Computed values

Formula & Space group & Functional & DMC cohesive energy [eV per atom] \\
\hline
ScLiTe₂ & P3̄m1, no. 164 & diffusion Monte Carlo on cohesion (with LDA's fixed nodes) & 3.91 \\
CrMg₃N₄ & Pmn2₁, no. 31 & diffusion Monte Carlo on cohesion (with LDA's fixed nodes) & 4.02 \\
rubidium tellurite & P3̄, no. 147 & diffusion Monte Carlo on cohesion (with LDA's fixed nodes) & 3.54 \\
BiYTeSe₂ & R3m, no. 160 & diffusion Monte Carlo on cohesion (with LDA's fixed nodes) & 4.25 \\
B6As & R-3m & diffusion Monte Carlo on cohesion (with LDA's fixed nodes) & 5.83 \\
antimony selenide iodide & Pnma, no. 62 & diffusion Monte Carlo on cohesion (with LDA's fixed nodes) & 2.50 \\
iodine(III) chloride & P1̄, no. 2 & diffusion Monte Carlo on cohesion (with LDA's fixed nodes) & 1.54 \\
BeBa₂P₂ & Ibam, no. 72 & diffusion Monte Carlo on cohesion (with LDA's fixed nodes) & 3.81 \\
scheelite-type potassium metaperiodate & - & diffusion Monte Carlo on cohesion (with LDA's fixed nodes) & 2.88 \\